Calculated properties

compound, space group, system, method, remark, result, experiment
Ca2MgN6C6O6, R-3, -, r2SCAN+D3(BJ)-ATM, -, static dielectric constant κ 10.0, -
CaIn2Sn2, P-3m1, on the lattice of CaIn2Ge2, r2SCAN, -, ⟨d_NN⟩ 2.828 Å; average of the 7 shortest interatomic distances from the Sn site 2.921 Å, -
B2PN, I-42d, -, LDA, -, direction-averaged hole mass m_h (harmonic mean) 0.746 m₀; Hill shear modulus 233.2 GPa; aggregate Young's modulus Y (VRH) 534.9 GPa; stiffness matrix element C11 512.3 GPa; stiffness matrix element C12 121.3 GPa, -
Zr2TaC2, C2/c, on the lattice of Ti2TaC2, PBEsol, -, electron-phonon resistivity at 300 K 21.3 uOhm cm, -
NaLi3TiS4, P-43m, -, r2SCAN, -, cell parameter a 5.898 Å; crystallographic density D_x 1.780 g/cm³; ⟨d_NN⟩ 2.391 Å, -
Sc2ZrAlN, P4/mmm, -, HSE06, -, DOS near E_F (about ±0.2 eV) 0.412 states/eV per atom, -
KGeAs, P3m1, -, PBEsol+D3, -, stiffness matrix element C33 51.71 GPa; stiffness matrix element C44 20.70 GPa; Hill-averaged Poisson ratio 0.255; polycrystalline longitudinal sound velocity 4.027 km s⁻¹; S-wave velocity of the polycrystalline material 2.311 km s⁻¹; Debye temperature from elastic wave velocities 257.6 K, -
ordered TiSi0.5Ge1.5, Amm2, -, PBEsol, -, DOS near E_F (about ±0.2 eV) 0.857 states/eV per atom; ħω_p (directional average) 5.512 eV; ρ_0λ averaged over transport directions 8.313 10⁻¹⁶ Ω m², -
ordered In0.5Al0.5P0.75Sb0.25, R3m, -, HISS, without LO-TO splitting, highest phonon wavenumber at q = 0 (without LO–TO splitting) 454 1/cm, -
wurtzite Si0.5Ge0.5, P6_3mc, +2.4% biaxial strain parallel to (0001), r2SCAN, -, volume per atom 22.2 Å3/atom, -
YSc2InN4, P4/mmm, -, r2SCAN, -, electron band mass 0.13 m₀, -
zinc-blende ZnS, F-43m, "+1.6% biaxial strain in the (110) plane, other dimensions held", GW (G0W0@r2SCAN), -, calculated lowest direct bandgap 3.394 eV, "unstrained ZnS (zincblende, F-43m): band gap = 3.7 eV (300 K)"
arsenic pentasulfide, Fdd2, -, HSE06, -, calculated electronic band gap 3.03 eV, As2S5 (amorphous): optical gap = 2.2 eV (optical absorption edge)
ZrNiGe half-Heusler, -, +1.5% biaxial strain parallel to (001), SG4, -, lowest ω_opt(Γ) (< 0 if imaginary) 205.8 1/cm, -
CaNiF6, R-3, uniaxially strained by +4.5% along [1-100], OFR2, -, calculated electronic band gap 1.73 eV, -
Y2InCu3, P4mm, -, PBEsol, -, lowest ω_opt(Γ) (< 0 if imaginary) 74.63 1/cm, -
fluorite-type cobalt disilicide, -, +1% biaxial strain parallel to (110), PBEsol, -, λ 0.392; electron mean free path at 300 K 10.36 nm, -
AlB2-type magnesium diboride, -, -, BEEF-vdW, -, DOS near E_F (about ±0.4 eV) 0.230 states/eV per atom, -
NiSi2P3, Imm2, uniaxially strained by +3% along [100], HSE06, -, calculated electronic band gap 0.00 eV, -
In2GaAlSb4, Pm, -, HSE06, -, calculated electronic band gap 0.45 eV, -
titanite-type CaGe2O5, C2/c, uniaxially strained by -3% along [010], HSE06, -, calculated lowest direct bandgap 4.809 eV, -
ordered Sn0.25Ge0.75S2, C2, -, PBEsol, -, ⟨ε_∞⟩ 6.084; directionally averaged long-wavelength refractive index 2.467, -
Tl3ClBr2, P-3m1, -, TM, doubtful, electron band mass 0.32 m₀, -
Cs2RbAlF6, Fm-3m, -, vdW-DF, -, volume per atom 19.6 Å3/atom, -
HfZr2SSe5, P3m1, -, rVV10, -, volume per atom 25.4 Å3/atom, -
CoNiRu4, P4/mmm, -, HSE06, -, volume per atom 12.3 Å3/atom, -
Mg2SiO4, Fd-3m, +3% biaxial strain in the (110) plane, r2SCAN+D4, -, lowest ω_opt(Γ) (< 0 if imaginary) 183.7 1/cm; ⟨ε_∞⟩ 2.923; directionally averaged long-wavelength refractive index 1.710, "unstrained Mg2SiO4 (forsterite, Pnma): refractive index = 1.63 (at 589 nm, single listed value)"
Sr2CaSbCl3, P4/mmm, -, r2SCAN, -, formation energy from the elements -2.20 eV atom⁻¹, -
ordered Sr0.5Ca0.5O, I4_1/amd, "+3% uniaxial deformation along [110], cell otherwise fixed", r2SCAN, -, static dielectric constant κ 26.6, -
ordered CdS0.2Se0.6Te0.2, R3m, under 8 GPa, GW (G0W0@r2SCAN), -, calculated electronic band gap 1.14 eV, -
BaCaCdAs2, Cmc2_1, -, PBEsol, -, volume per atom 27.4 Å3/atom, -
W2AgRh, Pmm2, -, r2SCAN+SOC, -, volume per atom 15.3 Å3/atom, -